When Al2GaLaZn in I4mm, no. 107 (cell parameters taken from LaZnAl2Si) is calculated with vdW-DF-C09 (remark: doubtful), the density of states within about 0.2 eV of the Fermi level is 0.336 states/eV per atom.